Simulation summary

Compound; Space group; System; Functional; Frequency of the lowest Γ-point optical mode (negative values denote imaginary frequencies) [1/cm]
barium strontium copper oxide Ba2SrCu3O6; #12; -; GGA-PBEsol; 101.8
In2B3N5; #119; -; HSE; 47.15
magnesium indium aluminum selenide MgInAlSe4; #82; -; PET-MAD-S 1.6 (machine-learned potential); 74.87
zirconium titanium niobium nitride ZrTi2NbN4; #160; -; GGA-PBEsol; 139.2
gold iridium sulfide AuIrS2; #166; -; GGA-PBEsol; 76.82
Ca-Zn-Sn compound CaZnSn; #186; 1 GPa; DFT-LDA; 94.39
BaTiV2O8; P-3m1; -; PET-OMAD-S (machine-learned potential); 24.31
lanthanum cobalt iodide La2Co2I; #187; -; MACE-MPA-0 (machine-learned potential); 49.42
V2Os3; I4/mmm; -; r²SCAN; 65.16
LaNaOTe; #129; -; HSE; 54.83
MgCoGe; P4/nmm; +1.5% biaxial strain in the (001) plane, other dimensions held; HISS; 155.7
Y2Ta2GeSi; P4mm; -; PET-OMat-S (machine-learned potential); 108.7